Computed values

[r²SCAN on HSE06 geometries] 3C-CSi (F-43m, no. 216), B(C)–B(C) pair, 3C polytype, charge -1, spin 1/2, about C2v symmetry, nucleus: C with 4 Si at 1.88 to 1.91 Å, 3.11 Å from the atom with the most spin, mean of 2 alike: N↑ − N↓ in the atom's Voronoi cell = 0.050 electrons
[HSE06 ΔSCF on r²SCAN+rVV10 geometries] amorphous SiO2 with 2.1 OSiMe3 and 2.1 OH per nm², C atom (in C4H8O; bonded to H, O and C, and to C of the surface) of reacted butanal (turned into C5H11O (with CH3 from the slab, on Si)), coverage 0.69 per nm² (remark: not checked against measurements; one small patch, and a learned potential made the glass; the surface is metastable, as it has a lower form; other products may be lower): core-level C 1s binding-energy shift (relative to C bonded to H, O and C in gaseous butanal) = -2.53 eV